Simulation summary

| formula | space group | functional | result |
|---|---|---|---|
| SrHfO3 | R-3 | vdW-DF2 | volume 16 A^3/atom |
| ordered Zn₀.₂₅Cd₀.₇₅S₀.₂₅Te₀.₇₅ | Cm | DFT (PBEsol) | electron effective mass m* 0.07 m_0 |